Simulation summary

Crystal & Space group & System & Method & Remark & Result \\
\hline
Hf(NMe2)4 adsorbed on fluorinated wurtzite ZnO(0001), with 5.6 bridging F per nm² & - & coverage 0.92 per nm², intact & r2SCAN+rVV10 & the gap nearly closes, so it's sensitive to the cell and method; the slab has an unscreened polarization field; a bond of the surface opens & Bader net charge on the adsorbed molecule or its fragments 0.32 e; shift in the local vacuum level above the surface upon adsorption -0.53 eV \\
transition state for diffusion of H into the N-terminated ε-TaN(10-11) surface & - & 1.2 H atoms/nm², between its most stable site on the surface and that up to 2.15 Å deep & rev-vdW-DF2 & - & H height above the topmost atoms of the clean surface -1.10 Å; d_min(H–Ta) 1.85 Å; d_min(H–N) 2.17 Å; H Bader charge -0.55 e \\
reactant-side complex (gas-phase ligand exchange, HfH₂(CH₃O)₂ + AlH₃ → HfH₃(CH₃O) + AlH₂(CH₃O)) & - & singlet & PBE0-D3(BJ)//ωB97X-D3(BJ) & not checked against measurements & ΔH_298 with respect to the isolated reactants -158.4 kJ mol⁻¹ \\
hydroxylated β-Ga₂O₃(010) with 5.8 terminal and 5.8 bridging OH/nm² & - & reaction O-H* + SnCl4 → O-SnCl3* + HCl (first ligand exchange), 1.37 nm² cell & transition-state theory on RPBE//r2SCAN+rVV10 & r2SCAN+rVV10 missed its lab check on barriers & log10 r (r in s⁻¹ per free site), from the gas phase at 1 Torr and 300 °C -10.3; log10 r (r in s⁻¹ per free site), from the gas phase at 1 Torr and 400 °C -8.9; log10(k/s⁻¹) from the adsorbed state at 100 °C -4.1; log10(k/s⁻¹) from the adsorbed state at 200 °C -0.6 \\
ZrO₂:(Ge,Sn) in the polar Pca2₁ phase, on 6.25% and 6.25% of cation sites respectively & - & stress-free, one quasi-random Zr28Ge2Sn2O64 cell, single domain, axis 1 the long one and 3 along the polarization as counted from fluorite & r2SCAN+rVV10 & - & clamped-ion term e33^(0) 0.52 C/m²; e33^int -3.23 C/m²; clamped-ion elastic stiffness C33 436 GPa \\
amorphous SiO₂ bearing 4.1 OH groups per square nanometer & - & Ti atom (in I2Ti; bonded to 2 I, and to 2 O of the surface) of the adsorbed product of the step O-H* + O-TiI3* → (O)2TiI2* + HI (earlier: TiI4 binds at O-H and loses I as HI), coverage 0.69 per nm² & PBEsol ΔSCF on r2SCAN+rVV10 geometries & not checked against measurements; one small patch, and a learned potential made the glass; the surface is metastable, as it has a lower form; the product may have lower forms; less sure for a transition metal in a compound & core-level Ti 2p3/2 binding-energy shift (relative to Ti bonded to 4 I in gaseous titanium tetraiodide) 0.15 eV \\
monoclinic HfO2 & P21/c & La on Hf's site next to Lu on Hf's site, charge -1, spin 1/2, about C1 symmetry, nucleus: Hf with 7 O at 2.01 to 2.32 Å, 2.07 Å from the atom with the most spin & HSE & this charge is never the stable one; the isotropic part lacks core polarization & smallest-magnitude principal value of the ¹⁷⁷Hf hyperfine tensor -23.2 MHz; ¹⁷⁷Hf A-tensor eigenvalue of intermediate magnitude -24.7 MHz; principal component of A(¹⁷⁷Hf) with the largest absolute value -27.0 MHz \\
α-gallium nitride & - & substitutional cadmium on the gallium site next to substitutional calcium on the gallium site, net spin 1 μB at charge -1 and 0 μB at charge -2, in a metastable form at charge -2 & r²SCAN & the pair isn't bound at some charges; this method missed its lab check & transition level ε(−/2−) measured from the VBM 0.93 eV; transition level ε(−/2−) measured down from the CBM 1.43 eV \\
H_i defect in amorphous In-Ga-Zn oxide, cation ratio In:Ga:Zn = 1:4:1 & - & mean over sites & HSE06 (relaxed in HSE06) + transition-state theory with r2SCAN prefactors & a learned potential made the glass; not checked against measurements; in r2SCAN it would probably ionise first at some sites; a larger cell would probably lower r2SCAN's barrier at some sites & log10 of the hop rate (s⁻¹) for the lowest-barrier jump of metal-bound H to form a hydroxyl, charge state -1, 100 °C -2.5; log10 of the hop rate (s⁻¹) for the lowest-barrier jump of metal-bound H to form a hydroxyl, charge state -1, 250 °C 2.0 \\
hexagonal palladium silicide & P6̄2m, no. 189 & silicon self-interstitial & PBEsol + transition-state theory with r2SCAN vibrations & the same calculation in r2SCAN missed its lab check on diffusion in compounds; the vibrations may not be converged with the k-points; a lower path may exist; the crystal distorts easily, so it may depend on the cell; may be far off, as the crystal is nearly unstable & log₁₀(D_d / cm² s⁻¹) of the defect itself at 300 °C, perpendicular to the c axis -27.2 \\
a regular Si-O bond near the interface of amorphous SiO2 on β-Ga2O3(-201) & - & 1.7 Å into the amorphous SiO2 from interface 1, total charge 0, reaction: Si-O + H2 → Si-H + H-O & r2SCAN+rVV10 & one path at one site in one model; the bonds that change differ from those named; an end point may not be fully relaxed; more than one step, with one saddle converged; the reactants have a lower arrangement; not checked against measurements & E_a,fwd 1.20 eV \\
hexagonal Ti₂AlC & P6₃/mmc, no. 194 & tin at an interstitial site & PBEsol on r2SCAN geometries & not checked against measurements; it pushes an atom of Al off its site & solution energy of Sn relative to bulk Sn 0.22 eV \\